Simulation summary

gaseous Sn(NMe2), name: (dimethylamido)tin | G0W0@ωB97X-D3(BJ)//ωB97X-D3(BJ) (remark: not checked against measurements) | negative of the energy of occupied level 13 relative to vacuum, counted from the highest, degenerate levels grouped 22.8 eV | negative of the energy of occupied level 14 relative to vacuum, counted from the highest, degenerate levels grouped 27.3 eV
InGaZnO<sub>4</sub> in No. 10, Hf<sub>In</sub>–F<sub>i</sub>, cations ordered, In site, first shell of 6 O with mean distance 2.19 Å, m<sub>tot</sub> = 1 μB at q = +1 and 0 μB at q = 0, metastable (not lowest-energy) state at q = +1 | DD-r2SCAN (remark: one vibration describes it poorly; such values missed their lab check) | 1D effective phonon energy ħΩ, charge +1, +1/0 CCD 17 meV | Huang–Rhys factor S for relaxation in charge state 0 from the geometry of charge state +1 83 | 1D effective phonon energy ħΩ, charge 0, +1/0 CCD 23 meV | emission FWHM at 0 K for electron capture in charge state +1 0.49 eV
bare MgO(100), ligand transfer O* + SiF4 → O-SiF3* + F*, which hands F to a top Mg atom (originally bonded to 5 O), 1.41 nm² cell | RPBE//r2SCAN+rVV10 (remark: not checked against measurements; a higher saddle may lie on the way; a lower path may exist; the saddle covers only a later part of the step; the saddle may be that of another motion) | E<sub>a</sub> from the adsorbed state 1.24 eV | E<sub>TS</sub> − E<sub>separated</sub> reactants 0.71 eV | overall activation energy, taken as the largest climb from any state to a later one 1.29 eV
amorphous indium gallium zinc oxide with an atomic ratio of In:Ga:Zn = 1:4:1, Ga atom (bonded to 5 O; 3.91 Å from the defect) at an O vacancy holding two H (charge +2; as one H on metal and a hydroxyl; the missing O was bonded to 1 In, 1 Ga and 2 Zn; nearest metals Zn at 1.9 Å, Zn at 2.0 Å, Ga at 2.2 Å, In at 2.4 Å and Ga at 3.5 Å) | LAK on r2SCAN geometries (remark: such values missed their lab check; a learned potential made the glass; the structure isn't a minimum in HSE06) | ⁷¹Ga quadrupole coupling C_Q (eQV_zz/h) 22.4 MHz
silicon (amorphous, hydrogenated, 10 at.% H, cell formula H<sub>12</sub>Si<sub>108</sub>), reaction Si-H + CH3OH → Si-OCH3 + H2 of one molecule with one Si-H bond, at one 1.5 Å bond picked for a low transition state, with the attacked Si bonded to H at 1.50, Si at 2.32, Si at 2.36 and Si at 2.37 Å, and the leaving H to 1 Si, with the molecule beside it, before it reacts | r2SCAN+rVV10 (remark: a learned potential made the glass; other bonds change too) | Si–H distance for the scissile bond (attacked to departing atom) 1.50 Å | distance of the molecule's oxygen atom from the attacked silicon atom 3.83 Å | interatomic distance between the reacting molecule's O and the migrating H 0.98 Å | leaving-H to transferred-H distance 2.71 Å
TaP in I41md, free-standing 1.14 nm thick (001) film, 8 atomic layers, unlike faces with the top one Ta-terminated, with 9 O atoms/nm² adsorbed in an ordered layer on the top face, 300 K, current along the less conductive in-plane <100> axis | PBEsol + non-self-consistent spin-orbit coupling on rescaled r2SCAN geometries (remark: not checked against measurements) | ballistic electrical conductance per unit width with a rigid -0.2 eV shift of the Fermi level 6.03 G₀/nm | ballistic electrical conductance per unit width with a rigid -0.1 eV shift of the Fermi level 5.32 G₀/nm | ballistic electrical conductance per unit width with a rigid +0.1 eV shift of the Fermi level 3.75 G₀/nm | ballistic electrical conductance per unit width with a rigid +0.2 eV shift of the Fermi level 3.40 G₀/nm
O DB with two Hf back bonds near the amorphous HfO<sub>2</sub>/monolayer WSe<sub>2</sub> interface, 1.2 Å into the amorphous HfO2 from interface 2, total charge 0, reaction: O-H + H′2 → O-H′ + HH′ | r2SCAN+rVV10 + harmonic transition-state theory (remark: one path at one site in one model; an end point may not be fully relaxed; more than one step, with one saddle converged; only H's modes are counted; no tunnelling; not checked against measurements) | forward kinetic isotope effect, k<sub>H</sub>/k<sub>D</sub>, at 125 °C 5.3 | forward kinetic isotope effect, k<sub>H</sub>/k<sub>D</sub>, at 400 °C 3.4 | hydrogen-to-deuterium isotope effect on the backward reaction rate at 125 °C 5.3 | hydrogen-to-deuterium isotope effect on the backward reaction rate at 400 °C 3.4
m-ZrO<sub>2</sub>, Tc<sub>Zr</sub>, M<sub>tot</sub> = 2 μ_B at q = -1, M<sub>tot</sub> = 1 μ_B at q = -2 | DFT (r2SCAN) (remark: the spin is unsure; the host also self-traps holes; such values missed their lab check) | FWHM at 0 K of the luminescence from hole capture by a centre of charge -2 0.48 eV
Ti<sub>3</sub>SiC<sub>2</sub> in No. 194, Zn diffusing interstitially | optB86b-vdW on r2SCAN geometries (remark: not checked against measurements) | E<sub>m</sub> in the (001) plane 0.16 eV | upper bound on the barrier to 3D long-range migration, E<sub>m</sub> 7.08 eV | formation energy of the highest transition state for Zn migration, referenced to bulk Zn 1.57 eV
HfO<sub>2</sub> (polar orthorhombic, No. 29) doped with Ca and Ta on 3.12% and 6.25% of the cation sites respectively, 0 GPa, Hf<sub>29</sub>Ta<sub>2</sub>CaO<sub>64</sub> quasirandom supercell, single configuration | r2SCAN+rVV10 | V/N<sub>cation</sub> 33.11 Å^3 | average polar anion displacement relative to the fluorite structure 0.287 Å
uncoated beta-Ga<sub>2</sub>O<sub>3</sub>(010), ordered monolayer of the amine C18H39N (R-NH2 → RNH2*, R = octadecyl), packing density 1.46 molecules/nm², 1 per supercell | BEEF-vdW on rev-vdW-DF2 geometries (remark: this kind of calculation missed its lab check; such changes were mostly too negative) | work function shift ΔΦ on coating (vacuum-level step, excluding band bending) -1.01 eV
free-standing Hf<sub>0.5</sub>Zr<sub>0.5</sub>O<sub>2</sub> slab (parent phase: polar orthorhombic Pca21, orientation: (001), cation layers: 6), polar axis c, Hf and Zr in alternate planes, 1×2 cell, with 2 × (OH⁻ added on the positive face and H⁺ added on the negative face), doped with 1 Ce for Hf per 53 Å² cell, dopants in the middle layers | PBEsol on r2SCAN+rVV10 geometries (remark: not checked against measurements) | solution energy per Ce from fluorite-type (C1) CeO<sub>2</sub>, precipitating monoclinic HfO<sub>2</sub> 0.463 eV per Ce
alpha-Al<sub>2</sub>O<sub>3</sub>, Cl<sub>O</sub>–V<sub>Al</sub>, most stable configuration of each charge state | DFT (r2SCAN) (remark: not checked against measurements) | relaxation volume (charge state -1, electron reservoir at the VBM) 9.1 Å^3 | defect relaxation volume in charge state -1 at E<sub>F</sub> = E<sub>CBM</sub> 1.1 Å^3
aqueous-phase oxidation of the germanium–silicon bond in GeH(OH)<sub>2</sub>-SiH<sub>3</sub> (a model cluster for SiGe) using H<sub>2</sub>O<sub>2</sub> as the oxidant along with HCl, 3 extra waters included explicitly, relative to the preassociated etchant at 1 M, multistep oxidation path | r2SCAN-D4/SMD//B3LYP-D4 (remark: this method missed its lab check; the change with temperature is unreliable; ωB97M-V's barriers for Ge and SiGe are far above those from measured etch rates) | base-10 logarithm of the per-bond Eyring rate in s⁻¹ at 80 °C and a pre-associated etchant concentration of 1 mol L⁻¹ 2.1
amorphous indium gallium zinc oxide with an atomic ratio of In:Ga:Zn = 3:2:1, O atom (bonded to 1 In, 1 Ga and 1 Zn; 2.71 Å from the defect) at an O vacancy holding one H (charge -1; as H on metal; the missing O was bonded to 2 In and 2 Ga; nearest metals Ga at 1.6 Å, In at 2.1 Å, Ga at 2.2 Å, In at 2.8 Å and Zn at 3.4 Å) | HSE06 on r2SCAN geometries (remark: such values missed their lab check; a learned potential made the glass; it may ionize in a larger cell; metals trap two of the electrons, and in HSE06 such forms are almost never as stable as charge +1) | C_Q(¹⁷O) 6.22 MHz
(Zn, Ge) co-doped layered hexagonal AlN with 12.5% Zn and 12.5% Ge on the cation sites, layers held flat, 0 GPa, Al<sub>36</sub>Zn<sub>6</sub>Ge<sub>6</sub>N<sub>48</sub> quasirandom supercell, single configuration | DFT-PBEsol (remark: not checked against measurements) | energy difference from the wurtzite phase, E − E<sub>wurtzite</sub> 263.6 meV per formula unit